Calculated properties

Within LDA on r²SCAN+rVV10 geometries, an unsupported ultrathin film of rutile-phase TiO$_2$ (P42/mnm) consisting of 6 cation planes parallel to (101) (1 adsorbed NH$_3$ per face in a 2×1 cell (50 Å²)) (remark: not checked against measurements) is found to have a specific surface energy (mean of both faces, relative to the crystal and free NH3 at 0 K) of 0.8 J/m² and a [E(slab + n NH$_3$) − E(bare slab) − n E(NH$_3$)]/n of -1.718 eV.
An O atom (bonded to 1 In and 2 Ga at 1.82 to 2.13 Å) in amorphous oxide with a metal composition of In:Ga:Zn = 3:1:1 (pristine structure from quench run 1) was studied in r²SCAN with semicore states (remark: such values missed their lab check; a learned potential made the glass), where its ¹⁷O NMR quadrupolar coupling parameter C_Q equals 3.75 MHz.
gaseous [Ba(OiPr)2]2 was studied in PBE0-D3(BJ), where its minimum Ba-O distance from the central atom to a ligand equals 2.300 angstrom, its longest Ba-O bond length, centre to ligand equals 2.803 angstrom, its IAO net atomic charge on the central barium atom equals 1.89 e, its Q$_{Bader}$ of the central Ba equals 1.62 e and its separation of the two central atoms equals 3.517 angstrom.
Within DD-r²SCAN, the N self-interstitial in wurtzite gallium nitride (total magnetic moment 1 μB for q = 0 and 0 μB for q = -1) (remark: such values missed their lab check) is found to have a luminescence band width at 0 K for capture of a hole by the defect with charge -1 of 0.48 eV.
parallel-stacked bilayer MoSe$_2$ in AbA BcB registry (under -2% biaxial strain, stacking listed bottom to top, anions in uppercase) was studied in rev-vdW-DF2 (remark: not checked against measurements), where its VB edge position relative to E$_{vac}$ on the upper side equals -5.448 eV and its E$_{CBM}$ − E$_{vac}$ (top side) equals -4.221 eV.
the gas-phase dissociative ionization e⁻ + GeH(vinyl) → GeH⁺ + C2H3 + 2 e⁻ was studied in PBE0-D3(BJ)//ωB97X-D3(BJ) (remark: not checked against measurements), where its minimum energy thermochemically required for the reaction at 0 K equals 10.94 eV.
An In atom (bonded to 5 O; 3.67 Å from the defect) at interstitial H (charge -1; as H on metal; nearest metals In at 1.9 Å, In at 2.0 Å, In at 3.6 Å, In at 3.7 Å and In at 3.7 Å) in amorphous InGaZnO4 of low density (5.53 g/cm³) was studied in LAK on r²SCAN geometries (remark: such values missed their lab check, which had only other elements; a learned potential made the glass; usually not the lowest form at this charge), where its ¹¹⁵In NQCC (C_Q) equals -138 MHz.
Si_Sc at the Σ5 (210)[001] STGB in L1₂ Al$_3$Sc (A = 1.12 nm² per solute) was studied in DFT (PBEsol) (remark: not checked against measurements), where its Rice-Wang embrittlement energy per solute atom, signed negative for embrittlers and positive for cohesion enhancers, solute at its lowest-energy site on either fracture surface equals -0.29 eV.
A surface O atom (bonded to 2 Si; 2.3 Å below the surface's top heavy atom; one of 7 alike) of α-SiO$_2$(0001) (quartz) with 9.7 geminal Si–OH groups per nm² was studied in PBEsol ΔSCF on r²SCAN+rVV10 geometries (remark: its lab check passed, but had no case like this), where its O 1s binding energy (referenced to the vacuum level, calibrated to one measured line) equals 538.09 eV and its binding energy offset of the oxygen 1s photoemission peak from the substrate's own peak equals 0.11 eV.
CH$_3$CH$_2$CH$_2$CH$_3$ adsorbed on the Mo(110) surface was studied in rev-vdW-DF2, where its ΔZPE_ads equals -0.05 eV, its net adsorbate charge (Bader partitioning of the electron density) equals -0.09 e, its work function change upon adsorption at one adsorbate per 1.12 nm² equals -0.59 eV and its wavenumber of the stiffest harmonic adsorbate mode equals 3007 cm⁻¹.
An O atom (bonded to 1 In, 1 Ga and 1 Zn; 3.88 Å from the defect) at interstitial H (charge -1; as a hydroxyl; nearest metals In at 2.5 Å, In at 2.7 Å, Zn at 2.7 Å, In at 2.8 Å and Ga at 3.0 Å) in amorphous oxide with a metal composition of In:Ga:Zn = 2:1:1 was studied in r2SCAN meta-GGA (remark: not checked against measurements; a learned potential made the glass; metals trap two of the electrons, and in HSE06 such forms are almost never as stable as charge +1; includes a lasting rearrangement of the glass; without the cell's charged background, about 0.2 eV higher per unit of positive charge; with the core hole its sign may differ), where its initial-state ΔBE(O 1s) vs. the O mean in the defect-free film equals 0.33 eV and its initial-state contribution to the O 1s binding energy shift, referenced to the same atom with no defect present equals -0.06 eV.
the reaction N2H4* → 2 NH2* on Rh(111) precovered with 6.0 Cl per nm² (1.01 nm² cell) was studied in rev-vdW-DF2 (remark: not checked against measurements), where its reaction energy E$_{rxn}$, non-interacting separate adsorbates equals -0.59 eV.